Simulation summary

formula; system; method; remark; result
ZrO2:Te (Pca2₁, Te on 6.25% of cation sites); zero stress, one Zr30Te2O64 special quasirandom structure (SQS); r2SCAN+rVV10; -; "cell volume divided by the number of cation sites 34.22 Å³; average anion off-centering along the polar direction, relative to the fluorite sites 0.280 Å"
P21/c monoclinic phase of HfO2 with Mg dopants at 6.25% of cation sites and charge-neutralizing O vacancies at 3.12% of sites; film constrained in plane to the (111) net of the polar phase, biaxially strained by 0%, own lowest-energy orientation, alloy modeled by one Hf30Mg2O62 SQS; r2SCAN+rVV10; the monoclinic phase is strongly distorted; "cell volume divided by the number of cation sites 34.53 Å³; mean of the two in-plane normal stresses (positive in tension) 3.2 GPa"
polar orthorhombic (Pca21) ZrO2 with Ce on 25% of the cation sites; stress-free, one quasi-random Zr24Ce8O64 cell; r2SCAN+rVV10; the polar phase is strongly distorted; "cell volume divided by the number of cation sites 35.81 Å³; average anion off-centering along the polar direction, relative to the fluorite sites 0.209 Å"
monoclinic (P21/c) Hf0.5Zr0.5O2 with Al on 6.25% of the cation sites and compensating vacancies on 1.56% of the O sites; clamped to the polar phase's (111) plane at -2% biaxial strain, in its own lowest orientation, one quasi-random Hf15Zr15Al2O63 cell; r2SCAN+rVV10; the monoclinic phase is strongly distorted; "cell volume divided by the number of cation sites 34.09 Å³; mean of the two in-plane normal stresses (positive in tension) -2.7 GPa"
tetragonal (P42/nmc) phase of ZrO2 doped with Lu on 6.25% of cation sites, with 1.56% of the O sites vacant for charge compensation; film constrained in plane to the (111) net of the polar phase, biaxially strained by 0%, own lowest-energy orientation, alloy modeled by one Zr30Lu2O63 SQS; r2SCAN+rVV10; -; "cell volume divided by the number of cation sites 33.69 Å³; mean of the two in-plane normal stresses (positive in tension) 0.6 GPa"
ZrO2 (polar orthorhombic Pca2₁) doped with Mg on 6.25% of the cation sublattice and charge-balanced by vacancies on 3.12% of O sites; zero pressure, single Zr30Mg2O62 SQS realization, uniform (no nucleation or domain walls) switching via Pbcm with through-plane O displacement past the cations; r2SCAN+rVV10; -; "transition-state cell volume normalized per cation site 33.21 Å³; computed E_g (at the transition state) 3.8 eV"
polar orthorhombic (Pca21) HfO2 with Gd on 12.5% of the cation sites and Nb on 12.5% of the cation sites; stress-free, one quasi-random Hf24Gd4Nb4O64 cell, lowest unconstrained path found for polarization reversal in 32 formula units; r2SCAN+rVV10; 4f levels left out; "transition-state cell volume normalized per cation site 34.10 Å³; computed E_g (at the transition state) 3.5 eV"
Hf0.5Zr0.5O2 (polar orthorhombic Pca2₁) doped with Gd on 6.25% of the cation sublattice and charge-balanced by vacancies on 1.56% of O sites; ε = -1% (biaxial), (111) film, Hf15Zr15Gd2O63 SQS supercell, uniform P reversal, spacer and polar layers trading places; r2SCAN+rVV10; 4f levels left out; "transition-state cell volume normalized per cation site 33.64 Å³; computed E_g (at the transition state) 4.0 eV"
HfO2:Ce (Pca2₁, Ce on 3.12% of cation sites); zero pressure, single Hf31CeO64 SQS realization, uniform (no nucleation or domain walls) switching via Pbcm with through-plane O displacement past the cations; r2SCAN+rVV10; -; "transition-state cell volume normalized per cation site 32.52 Å³; computed E_g (at the transition state) 2.5 eV"
planar layered-hexagonal ZnO, constrained flat; wz (0001) in-plane lattice, ε_∥ = +3%; r2SCAN+rVV10; -; "cell volume divided by the number of cation sites 22.05 Å³; lattice parameter ratio c/a 1.389; mean of the two in-plane normal stresses (positive in tension) -8.1 GPa"
polar orthorhombic (Pca21) Hf0.5Zr0.5O2 with Sr on 6.25% of the cation sites and compensating vacancies on 3.12% of the O sites; stress-free, one quasi-random Hf15Zr15Sr2O62 cell; r2SCAN+rVV10; -; "cell volume divided by the number of cation sites 34.02 Å³; average anion off-centering along the polar direction, relative to the fluorite sites 0.277 Å"
Sc-doped wurtzite AlN with Sc on 8.33% of cation sites; (0001)-oriented film at 0% biaxial strain, single Al44Sc4N48 special quasirandom structure, lowest unconstrained polarization-switching path found for 48 formula units; r2SCAN+rVV10; -; "transition-state cell volume normalized per cation site 21.65 Å³; c/a ratio at the transition state 1.612; computed E_g (at the transition state) 4.2 eV"